Simulation summary

Crystal & Method & Total energy change from the initial state [eV] \\
\hline
Si: silicon with 2 B added and 1 Si removed, structure d70c23 & PBEsol & 0.23 \\
SiO2: α-quartz with 1 O and 1 P added, and 1 Si removed, in charge state +1, structure 67db87 & PBEsol & 2.29 \\
HfO2: monoclinic HfO2 with 1 Ag, 1 F and 1 H added, in charge state +2, structure 614fd1 & DFT-r2SCAN & -0.11 \\
GaN: the GaN(10−10) surface with 2 N and 4 H added, structure 03b19a & DFT-r2SCAN & -1.36 \\
Al2O3: the α-Al2O3(0001) surface with 2 Cl and 2 H added, and 1 O removed, structure 64676c & PBEsol & -0.26 \\
SiC: 4H-SiC with 1 N added, and 1 C and 1 Si removed, in charge state −1, structure a7a05f & PBEsol & -1.47 \\